Computed values

Calculations on cubic Li3FeP2 (space group Pn-3m, No. 224) with DFT-r2SCAN yield a net spin moment of 0.00 μB per atom.

With DFT-PBE, we obtain for tetragonal CeV2Si2N (space group P4/mmm, No. 123) a ρ of 5.94 g/cm^3, a ΔE vs. competing phases of -32 meV per atom, a cohesive energy per atom of 5.81 eV per atom and a N(E_F) of 1.00 per eV per atom.

With r2SCAN0, we obtain for trigonal CsLiSO4 (cesium lithium sulfate) (space group P31c, No. 159) an E_f of -2.09 eV per atom.

With DFT-r2SCAN, we obtain for NiFe5O8 (space group R-3m) a cell volume per atom of 10.3 Å³ per atom.

With DFT-r2SCAN, we obtain for rhombohedral YbOCl (ytterbium oxychloride) (space group R-3m, No. 166) a cell volume per atom of 19.0 Å³ per atom.

With r2SCAN+D4, we obtain for ScZr4Cl5 (space group P-1) an E_f of -1.62 eV per atom.

Calculations on Ac2MnFeO6 (space group P-1) with DFT-HSE06 yield a net spin moment of 0.00 μB per atom.

Calculations on tetragonal Li2CoF6 (space group P42/mnm, No. 136) with r2SCAN+U yield an E_f of -2.45 eV per atom.